First-principles data

We ran DFT (r2SCAN) on NiVO4 (C2/m) and found that its D(E) averaged from about 0.4 eV below to about 0.4 eV above E_F is 0.199 states/eV per atom, its spin polarisation near the Fermi level is 95.01 % and its highest spin moment of any atom is 0.926 μB.